Computed values

We ran a collision-limit estimate on ωB97M-V//PBE0-D3(BJ) with Lindemann falloff on the gas-phase reaction IrCp(CO)2 → Ir(CO)2 + Cp (remark: not checked against measurements; spin-orbit coupling is treated only roughly) and found that its lg(k_upper / s⁻¹) at 300 °C, 100 Pa of N2 is -15.7.
When tetragonal P42/nmc Hf0.5Zr0.5O2 (Hf16Zr16O64 SQS supercell, one configuration, matched to the polar phase's (011) plane at -1% biaxial strain, own lowest-energy orientation) is calculated with r2SCAN+rVV10 (remark: not checked against measurements), the minimum pseudocubic lattice parameter is 5.052 Å, the intermediate pseudo-cubic cell parameter is 5.052 Å and the long-axis lattice parameter of the pseudocubic cell is 5.198 Å.
When the interstitial-type Frank partial dislocation in cubic BN (F-43m, No. 216) (b = 1/3⟨111⟩, line direction ⟨110⟩, stacking fault on (111), lowest-energy core structure found, dislocation dipole array with core separation 12 Å) is calculated with HSE06 on r2SCAN geometries (remark: not checked against measurements; the cell has little or no gap, so it may not be converged), the total energy per unit length of dislocation line, E_core + Eel + ESF, B/N core average is 4.039 eV/Å.
When the gas-phase dissociative electron attachment e⁻ + AlCpH2 → AlH2⁻ + Cp is calculated with B2GP-PLYP-D3(BJ)//ωB97X-D3(BJ) (remark: not checked against measurements), the reaction threshold energy from thermochemistry at 0 K is 2.45 eV.
We ran r²SCAN on nitrogen in an interstitial position in beta-Ga2O3 (C2/m, No. 12) (total spin moment of 1 μB in the +4 charge state and 0 μB in the +3 charge state) (remark: the same atoms are lower as another defect; one charge would lose its carrier to a band; from an extrapolated curve; such values missed their lab check) and found that its E(q = +4, Req of q = +3) − E(q = +4, Req of q = +4) is 1.45 eV and its electron–phonon coupling strength (Huang–Rhys factor) in charge state +4, from the geometry of charge state +3 is 36.
When the Σ3 (774)/(558) ATGB with a [1-10] tilt axis in bcc-Ta is calculated with r²SCAN (remark: this method missed its lab check; may depend on the cell's size), the grain boundary energy is 1.320 J m⁻² and the grain-boundary free volume per unit area is 0.15 Å.
When an arsenic dopant on an aluminum site in rhombohedral AlF3 is calculated with G₀W₀@r2SCAN + r2SCAN relaxation energies (remark: an unsure finite-size correction; a charge may not be stable; the host's gap may be too narrow; not converged with the cell's size; not checked against measurements), the E(−/2−) - E_VBM is 10.79 eV.
When the etch step (*Ge)GeCl3 + *Ge-Cl → *Ge-*Ge + GeCl4(g), where the two that stay were already bonded before the step (GeCl4 leaving, with a neighbour's Cl; once the site has reacted with 2 HCl) on dimer-reconstructed Ge(100)-(2×1) surface with each dimer atom capped by one Cl (1.28 nm² surface cell) is calculated with HSE06-D3(BJ)//r2SCAN+rVV10 with a ωB97M-V cluster correction (remark: r2SCAN+rVV10 missed its lab check on desorption; includes the strain of a crowded layer), the reaction energy with the separated products as the final state is 1.27 eV and the E_des of the gaseous product is 0.45 eV.
When an O atom (bonded to 1 Al at 2.00 Å and 5 Ti at 2.23 to 2.38 Å; bonded to the added Al; in the electrode's outer plane) at Al on N's site (2.0 Å into the monoclinic ZrO2(010) from the electrode's outer plane) in a stack of stack of ZrO2 (monoclinic, (010) orientation) between TiN(001) electrodes with its oxygen content raised by 5.5 atoms/nm² is calculated with LAK ΔSCF on r2SCAN geometries (remark: atoms' shifts narrowly missed their lab check; one small model of the interface; includes a wider rearrangement of the stack; atoms move off their sites), the O 1s core-level shift (CLS) referenced to the same atom in the defect-free cell is 1.13 eV.
We ran r2SCAN+rVV10 on tBuOH adsorbed on α-cristobalite SiO2(101) with 2.4 OSiMe3 and 2.4 OH per nm² (intact molecule, surface coverage 0.61 nm^-2) (remark: not checked against measurements; distant slab atoms move, so it may depend on the cell's size; one of several forms of this termination) and found that its adsorbate binding energy Eb (more negative = stronger binding) is -0.68 eV.
We ran transition-state theory on HSE06-D3(BJ)//r2SCAN+rVV10 with a ωB97M-V cluster correction on the reaction SiH3Cl(g) → SiH3* + Cl* (dissociative adsorption) at the two atoms of the upper terrace's last dimer (bare Si and bare Si) on otherwise H-terminated Si(001)-(2×1) with rebonded SB steps (4.73 nm² surface cell) (remark: r2SCAN+rVV10 missed its lab check on barriers) and found that its log10 of the surface reaction rate constant in s⁻¹, starting from the adsorbed state, at 800 °C is 10.7 and its log10 of the surface reaction rate constant in s⁻¹, starting from the adsorbed state, at 1000 °C is 10.8.
When the reaction [C4H9S]* + MoF6 → F* + [C4H9S]MoF5* at a full inhibitor layer of butanethiol (bound by BuSH → C4H9S* + ½ H2; 5.6 per nm²) on clean TiN(100) (1.78 nm² supercell) is calculated with r2SCAN+rVV10 (remark: not checked against measurements; other bonds change too; the reference layer relaxed to a lower form), the E(separated products) − E(separated reactants) is 0.67 eV.